| Formula | Space group | Case | Method | Remark | Result |
|---|---|---|---|---|---|
| bare monoclinic ZrO2(-111) | - | surface O atom (bonded to 2 Zr, and to Si of the adsorbate; 0.1 Å above the adsorbate-free surface's top heavy atom) beside reacted SiMe3Cl (split into C3H9Si (on O) and Cl (on Zr)), coverage 0.75 per nm² | r2SCAN on r2SCAN+rVV10 geometries | other products may be lower | ground-state q_Bader(O) -1.50 e; Bader atomic charge q(O) in the core-hole final state, hole charge counted -0.89 e |
| HfZrO4 | No. 7 | nitrogen interstitial, polar orthorhombic phase, Hf and Zr in alternate (001) planes, charge +1 | r²SCAN | - | 3-atom average of the O net atomic charge (Bader) at 2.9 Å from the defect center -1.34 e; Bader effective charge of an individual O atom at a distance of 3.0 Å from the defect center -1.35 e; Bader effective charge of an individual Hf atom at a distance of 3.1 Å from the defect center 2.66 e; 2-atom average of the Zr net atomic charge (Bader) at 3.2 Å from the defect center 2.66 e; Bader effective charge of an individual O atom at a distance of 3.3 Å from the defect center -1.31 e; Bader effective charge of an individual O atom at a distance of 3.4 Å from the defect center -1.33 e |
| InGaZnO4 | No. 10 | gallium-vacancy pair (Ga_Zn–V_In), Ga and Zn ordered in rows, charge -2, on the In site with 6 O at 2.15 to 2.21 Å, atom: O with 1 Zn at 1.88 Å and 2 In at 2.06 Å, 2.4 Å from the defect | r²SCAN | - | O Bader charge q (ground state) -1.26 e; O Bader charge variation ΔQ with respect to the perfect lattice 0.02 e |
| amorphous SiO2 with 4.1 OH groups/nm² | - | surface O atom (bonded to Si, and to C of the adsorbate; 2.1 Å below the adsorbate-free surface's top heavy atom) beside reacted butanal (inserted into a surface Si-O bond), coverage 0.69 per nm² | r2SCAN on r2SCAN+rVV10 geometries | one small patch, and a learned potential made the glass; the surface is metastable, as it has a lower form; other products may be lower | ground-state q_Bader(O) -1.40 e; Bader atomic charge q(O) in the core-hole final state, hole charge counted -0.79 e |
| sapphire (Al2O3) | - | carbon-on-aluminum substitution, charge +1 | r²SCAN | - | 3-atom average of the O net atomic charge (Bader) at 1.3 Å from the defect center -1.38 e; 3-atom average of the O net atomic charge (Bader) at 2.7 Å from the defect center -1.67 e; 3-atom average of the O net atomic charge (Bader) at 2.8 Å from the defect center -1.64 e; 3-atom average of the Al net atomic charge (Bader) at 2.9 Å from the defect center 2.51 e; 2-atom average of the Al net atomic charge (Bader) at 3.1 Å from the defect center 2.50 e; 2-atom average of the O net atomic charge (Bader) at 3.1 Å from the defect center -1.67 e |
| monoclinic HfO2 | No. 14 | aluminum-nitrogen pair (Al_Hf–N_O), charge +2, on the O site with 3 Hf at 2.04 to 2.14 Å | r²SCAN | - | 2-atom average of the O net atomic charge (Bader) at 1.9 Å from the defect center -0.90 e; 2-atom average of the O net atomic charge (Bader) at 2.4 Å from the defect center -1.44 e; Bader effective charge of an individual Hf atom at a distance of 2.7 Å from the defect center 2.60 e; 2-atom average of the O net atomic charge (Bader) at 2.8 Å from the defect center -1.44 e; 2-atom average of the O net atomic charge (Bader) at 3.1 Å from the defect center -1.31 e; 2-atom average QTAIM charge for the lower-valued of 2 kinds of O site 3.4 Å from the defect centre -1.35 e |
| OH/H-terminated Ge(100)-(2×1) (one of each per dimer, all OH on the same side of the dimer row) | - | surface O atom (bonded to Ge, and to Hf of the adsorbate; level with the adsorbate-free surface's top heavy atom) beside the adsorbed product of the step O-H* + Hf(NMe2)4 → O-Hf(NMe2)3* + HNMe2, coverage 0.78 per nm² | r2SCAN on r2SCAN+rVV10 geometries | the product may have lower forms | ground-state q_Bader(O) -1.27 e; Bader atomic charge q(O) in the core-hole final state, hole charge counted -0.76 e |
| bare Ir(111) | - | O atom (bonded to C, and to Ir of the surface) of intact adsorbed EtCOOH, coverage 0.98 per nm² | r2SCAN on r2SCAN+rVV10 geometries | - | ground-state q_Bader(O) -1.16 e; Bader atomic charge q(O) in the core-hole final state, hole charge counted -0.72 e; Bader electron gain ΔN of the adsorbate in response to core ionization (overestimates the transferred charge) 0.51 |
| bare Mo(110) | - | O atom (in CH3O; bonded to C, and to 3 Mo of the surface) of reacted MeOH (split into CH3O (on Mo) and H (on Mo)), coverage 0.89 per nm² | r2SCAN on r2SCAN+rVV10 geometries | other products may be lower | ground-state q_Bader(O) -1.21 e; Bader atomic charge q(O) in the core-hole final state, hole charge counted -0.78 e; Bader electron gain ΔN of the adsorbate in response to core ionization (overestimates the transferred charge) 0.46 |
| zincite (ZnO) | - | tantalum-on-zinc substitution, charge +3 | r²SCAN | - | 4-atom average of the O net atomic charge (Bader) at 1.9 Å from the defect center -1.23 e; Bader effective charge of an individual O atom at a distance of 2.2 Å from the defect center -1.31 e; Bader effective charge of an individual Zn atom at a distance of 3.1 Å from the defect center 1.28 e; 2-atom average of the Zn net atomic charge (Bader) at 3.2 Å from the defect center 1.28 e; 6-atom average of the Zn net atomic charge (Bader) at 3.4 Å from the defect center 1.28 e; Bader effective charge of an individual Zn atom at a distance of 3.5 Å from the defect center 1.29 e |
| clean rutile TiO2(110) surface | - | surface O atom (bonded to 2 Ti, and to Si of the adsorbate; 0.1 Å above the adsorbate-free surface's top heavy atom) beside the adsorbed product of the step SiMe3(NMe2) → SiMe3* + NMe2*, coverage 0.87 per nm² | r2SCAN on r2SCAN+rVV10 geometries | the product may have lower forms | ground-state q_Bader(O) -1.44 e; Bader atomic charge q(O) in the core-hole final state, hole charge counted -0.88 e |
| bixbyite In2O3 | Ia-3 | Zr on In's site next to interstitial O, charge +1, on the In site with 6 O at 2.13 to 2.23 Å | r²SCAN | - | Bader effective charge of an individual O atom at a distance of 1.0 Å from the defect center -0.68 e; Bader effective charge of an individual O atom at a distance of 1.5 Å from the defect center -0.73 e; Bader effective charge of an individual O atom at a distance of 2.1 Å from the defect center -1.31 e; 2-atom average of the O net atomic charge (Bader) at 2.3 Å from the defect center -1.31 e; Bader effective charge of an individual O atom at a distance of 2.9 Å from the defect center -1.31 e; Bader effective charge of an individual In atom at a distance of 3.0 Å from the defect center 1.94 e |
| Ta2N | No. 162 | oxygen interstitial, most stable site, O next to 6 Ta and 2 N | r²SCAN | - | O Bader charge -1.39 e; O Bader volume 8.5 Å3 |
| beta-Ga2O3 | C2/m | vacancy of O, charge +2, on the Ga site with 4 O at 1.84 to 1.87 Å and the O site with 4 Ga at 1.87 to 2.08 Å, atom: O with 4 Ga at 1.89 to 2.06 Å, 2.1 Å from the defect | r²SCAN | - | O Bader charge q (ground state) -1.30 e; O Bader charge variation ΔQ with respect to the perfect lattice 0.00 e |
| bare Si(100) slab with p(2×2) dimer buckling | - | O atom (in C2F3O2; bonded to C, and to Si of the surface; one of 2 alike) of reacted CF3COOH (split into C2F3O2 (on Si) and H (on Si)), coverage 0.85 per nm² | r2SCAN on r2SCAN+rVV10 geometries | other products may be lower | ground-state q_Bader(O) -1.30 e; Bader atomic charge q(O) in the core-hole final state, hole charge counted -0.79 e; Bader electron gain ΔN of the adsorbate in response to core ionization (overestimates the transferred charge) 0.37; spread of initial-state O 1s binding-energy shifts over like sites (maximum minus minimum) 0.18 eV |
| rutile GeO2 | - | aluminum-vacancy pair (Al_Ge–V_O), charge -1, atom: O with 1 Al at 1.86 Å and 2 Ge at 1.87 to 1.89 Å, 1.9 Å from the defect | r²SCAN | the vacancy's electrons may be shared out unevenly | O Bader charge q (ground state) -1.40 e; O Bader charge variation ΔQ with respect to the perfect lattice -0.11 e |
| a-HfO2 with Pt(111) top and bottom electrodes | - | O atom (bonded to 3 Hf at 2.08 to 2.53 Å and 1 Pt at 2.12 Å; 2.2 Å into the amorphous HfO2 from the electrode's outer plane) in a stack | r²SCAN | one small model of the interface; the stack has a lower, rebuilt form | q_Bader(O) in the ground state -1.22 e; occupancy gain of the atom carrying the core hole (states within about ±1 eV of E_F) -0.02 |